DFT results

Compound; Case; Method; Remark; Result
otherwise clean Si(001)-2×1 in which one Ge atom sits in the nearest like top site that has no bond to the site; "reaction SiH3* → SiH2* + H* (decomposition of an adsorbed fragment; the group's H moves to a surface Si atom that is three or more bonds from its site, and its Si atom bonds to a surface Ge atom that is two bonds from its site) at the two atoms of one dimer (Si-SiH3 and Si-H), 2.36 nm² slab cell"; transition-state theory on rev-vdW-DF2//r2SCAN+rVV10; "r2SCAN+rVV10 missed its lab check on barriers; a spin crossing wasn't calculated; a structure isn't fully relaxed"; "log10 of the rate coefficient for crossing the barrier, in s⁻¹, at 400 °C 5.4; log10 of the rate coefficient for crossing the barrier, in s⁻¹, at 600 °C 7.0; log10 of the rate coefficient for crossing the barrier, in s⁻¹, at 800 °C 8.1; log10 of the rate coefficient for crossing the barrier, in s⁻¹, at 1000 °C 8.8"
silicon (111) with a full monolayer of CH₃, one on each top-layer atom; etch step (*Si)3Si(CH3) + HF(g) + H2O(g) → (*Si)2SiF(CH3) + *SiH + H2O(g) (HF breaking the Si-Si back bond, with H2O as the proton's relay), periodic slab with a lateral area of 1.15 nm²; transition-state theory on r2SCAN+rVV10; this method missed its lab check on barriers; "log10 k (k in s⁻¹, reaction from the adsorbed state, 25 °C) -38.9; log10 k (k in s⁻¹, reaction from the adsorbed state, 250 °C) -18.2; log10 k (k in s⁻¹, reaction from the adsorbed state, 600 °C) -7.2"